First-principles data

With EAM (force field), we obtain for Fe2CoPt (space group Pmmm) a G_VRH of 40.34 GPa, a Young's modulus E in the Hill approximation of 112.1 GPa, a polycrystalline Poisson's ratio ν (Hill average) of 0.390, a longitudinal wave speed cL in a polycrystal of 4.192 km s⁻¹, a transverse wave speed cT in a polycrystalline solid of 1.781 km s⁻¹ and a θD from the mean sound velocity of 262.3 K.